First-principles data

We ran DFT-r2SCAN on Ge₄La₂Rh₃Sc (P4̄m2, #115) (remark: metallic, and in good metals electrons carry most of the heat) and found that its Pugh's ratio B/G is 3.03, its longitudinal speed of sound is 4.68 km/s, its shear sound velocity is 2.24 km/s, its Debye-averaged speed of sound is 2.52 km/s, its ΘD is 278 K and its minimum lattice thermal conductivity is 0.70 W/mK.
We ran r2SCAN+rVV10 on GaNa₃P₄Sr₃ (P6₃mc, #186) and found that its Pugh's ratio B/G is 1.57, its longitudinal speed of sound is 4.96 km/s, its shear sound velocity is 2.91 km/s, its Debye-averaged speed of sound is 3.22 km/s, its ΘD is 327 K and its minimum lattice thermal conductivity is 0.70 W/mK.
We ran DFT-r2SCAN on Mg3Pt (P63cm) (remark: metallic, and in good metals electrons carry most of the heat) and found that its Pugh's ratio B/G is 2.69, its longitudinal speed of sound is 4.37 km/s, its shear sound velocity is 2.18 km/s, its Debye-averaged speed of sound is 2.44 km/s, its ΘD is 274 K and its minimum lattice thermal conductivity is 0.69 W/mK.
When Ba2LuTaO6 (Fm-3m) is calculated with DFT-r2SCAN, the Pugh's ratio B/G is 1.62, the longitudinal speed of sound is 5.91 km/s, the shear sound velocity is 3.44 km/s, the Debye-averaged speed of sound is 3.81 km/s, the ΘD is 463 K and the minimum lattice thermal conductivity is 1.2 W/mK.
We ran DFT-r2SCAN on Co4PtGa5 (P4/mmm) (remark: metallic, and in good metals electrons carry most of the heat) and found that its Pugh's ratio B/G is 2.74, its longitudinal speed of sound is 5.14 km/s, its shear sound velocity is 2.54 km/s, its Debye-averaged speed of sound is 2.86 km/s, its ΘD is 368 K and its minimum lattice thermal conductivity is 1.1 W/mK.
We ran DFT-r2SCAN on Sr12Zn5In (Immm) (remark: metallic, and in good metals electrons carry most of the heat) and found that its Pugh's ratio B/G is 1.66, its longitudinal speed of sound is 3.14 km/s, its shear sound velocity is 1.81 km/s, its Debye-averaged speed of sound is 2.01 km/s, its ΘD is 178 K and its minimum lattice thermal conductivity is 0.33 W/mK.
When As₆Co₇Mg₄ (Im3̄m, #229) is calculated with DFT-r2SCAN (remark: metallic, and in good metals electrons carry most of the heat), the Pugh's ratio B/G is 1.49, the longitudinal speed of sound is 5.88 km/s, the shear sound velocity is 3.50 km/s, the Debye-averaged speed of sound is 3.88 km/s, the ΘD is 484 K and the minimum lattice thermal conductivity is 1.3 W/mK.
When Bi₂BrO₄Tl (P4/mmm, #123) is calculated with DFT-r2SCAN, the Pugh's ratio B/G is 3.40, the longitudinal speed of sound is 3.31 km/s, the shear sound velocity is 1.52 km/s, the Debye-averaged speed of sound is 1.71 km/s, the ΘD is 196 K and the minimum lattice thermal conductivity is 0.52 W/mK.
We ran DFT-r2SCAN on BaMg5Zn2 (Immm) (remark: metallic, and in good metals electrons carry most of the heat) and found that its Pugh's ratio B/G is 2.08, its longitudinal speed of sound is 4.26 km/s, its shear sound velocity is 2.31 km/s, its Debye-averaged speed of sound is 2.57 km/s, its ΘD is 262 K and its minimum lattice thermal conductivity is 0.58 W/mK.
When Ge₇Rh₁₂Sr₂ (P6̄, #174) is calculated with DFT-r2SCAN (remark: metallic, and in good metals electrons carry most of the heat), the Pugh's ratio B/G is 2.57, the longitudinal speed of sound is 5.19 km/s, the shear sound velocity is 2.62 km/s, the Debye-averaged speed of sound is 2.94 km/s, the ΘD is 348 K and the minimum lattice thermal conductivity is 0.92 W/mK.
When Sr2Zn3AlSn4 (P-4m2) is calculated with DFT-r2SCAN (remark: metallic, and in good metals electrons carry most of the heat), the Pugh's ratio B/G is 2.45, the longitudinal speed of sound is 3.74 km/s, the shear sound velocity is 1.92 km/s, the Debye-averaged speed of sound is 2.15 km/s, the ΘD is 220 K and the minimum lattice thermal conductivity is 0.50 W/mK.
We ran DFT-r2SCAN on CsCaCuH4 (P21/m) and found that its Pugh's ratio B/G is 1.88, its longitudinal speed of sound is 3.45 km/s, its shear sound velocity is 1.92 km/s, its Debye-averaged speed of sound is 2.14 km/s, its ΘD is 251 K and its minimum lattice thermal conductivity is 0.63 W/mK.
When AlGe₄Y₄ (C2/m, #12) is calculated with DFT-r2SCAN (remark: metallic, and in good metals electrons carry most of the heat), the Pugh's ratio B/G is 1.59, the longitudinal speed of sound is 5.20 km/s, the shear sound velocity is 3.04 km/s, the Debye-averaged speed of sound is 3.38 km/s, the ΘD is 359 K and the minimum lattice thermal conductivity is 0.80 W/mK.
When Ag₄BaIn₆ (P6̄m2, #187) is calculated with DFT-r2SCAN (remark: metallic, and in good metals electrons carry most of the heat), the Pugh's ratio B/G is 2.88, the longitudinal speed of sound is 3.24 km/s, the shear sound velocity is 1.58 km/s, the Debye-averaged speed of sound is 1.77 km/s, the ΘD is 183 K and the minimum lattice thermal conductivity is 0.43 W/mK.
When C₁₆H₂₀CuN₄O₆ (P1̄, #2) is calculated with r2SCAN+rVV10, the Pugh's ratio B/G is 2.43, the longitudinal speed of sound is 4.32 km/s, the shear sound velocity is 2.23 km/s, the Debye-averaged speed of sound is 2.49 km/s, the ΘD is 358 K and the minimum lattice thermal conductivity is 1.1 W/mK.
When Au₅CaLa₄ (P4/mmm, #123) is calculated with DFT-r2SCAN (remark: metallic, and in good metals electrons carry most of the heat), the Pugh's ratio B/G is 3.02, the longitudinal speed of sound is 3.06 km/s, the shear sound velocity is 1.47 km/s, the Debye-averaged speed of sound is 1.65 km/s, the ΘD is 165 K and the minimum lattice thermal conductivity is 0.38 W/mK.
When BiCa₂LaN (P4/mmm, #123) is calculated with r2SCAN+rVV10 (remark: metallic, and in good metals electrons carry most of the heat), the Pugh's ratio B/G is 1.53, the longitudinal speed of sound is 4.53 km/s, the shear sound velocity is 2.68 km/s, the Debye-averaged speed of sound is 2.97 km/s, the ΘD is 305 K and the minimum lattice thermal conductivity is 0.65 W/mK.
We ran DFT-r2SCAN on Y6Ga2O (P21/c) (remark: metallic, and in good metals electrons carry most of the heat) and found that its Pugh's ratio B/G is 1.76, its longitudinal speed of sound is 4.68 km/s, its shear sound velocity is 2.66 km/s, its Debye-averaged speed of sound is 2.96 km/s, its ΘD is 302 K and its minimum lattice thermal conductivity is 0.65 W/mK.
When C10H14N2O4S (P-1) is calculated with r2SCAN+rVV10, the Pugh's ratio B/G is 2.41, the longitudinal speed of sound is 3.31 km/s, the shear sound velocity is 1.71 km/s, the Debye-averaged speed of sound is 1.92 km/s, the ΘD is 269 K and the minimum lattice thermal conductivity is 0.83 W/mK.
We ran DFT-r2SCAN on YbBi2O4Br (P4/mmm) and found that its Pugh's ratio B/G is 1.77, its longitudinal speed of sound is 3.87 km/s, its shear sound velocity is 2.20 km/s, its Debye-averaged speed of sound is 2.44 km/s, its ΘD is 282 K and its minimum lattice thermal conductivity is 0.69 W/mK.
We ran r2SCAN+rVV10 on C₅H₁₀N₃O₄P (P1̄, #2) and found that its Pugh's ratio B/G is 2.86, its longitudinal speed of sound is 4.06 km/s, its shear sound velocity is 1.99 km/s, its Debye-averaged speed of sound is 2.23 km/s, its ΘD is 321 K and its minimum lattice thermal conductivity is 1.0 W/mK.
When Hf2TiIn (P4/mmm) is calculated with DFT-r2SCAN (remark: metallic, and in good metals electrons carry most of the heat), the Pugh's ratio B/G is 1.96, the longitudinal speed of sound is 4.00 km/s, the shear sound velocity is 2.20 km/s, the Debye-averaged speed of sound is 2.45 km/s, the ΘD is 267 K and the minimum lattice thermal conductivity is 0.62 W/mK.
When MnS₄Ti (P2/m, #10) is calculated with r2SCAN+rVV10, the Pugh's ratio B/G is 1.80, the longitudinal speed of sound is 4.45 km/s, the shear sound velocity is 2.51 km/s, the Debye-averaged speed of sound is 2.80 km/s, the ΘD is 311 K and the minimum lattice thermal conductivity is 0.74 W/mK.
We ran DFT-r2SCAN on CoIr₂Sc₄Zn (R3̄m, #166) (remark: metallic, and in good metals electrons carry most of the heat) and found that its Pugh's ratio B/G is 2.23, its longitudinal speed of sound is 4.95 km/s, its shear sound velocity is 2.62 km/s, its Debye-averaged speed of sound is 2.93 km/s, its ΘD is 340 K and its minimum lattice thermal conductivity is 0.86 W/mK.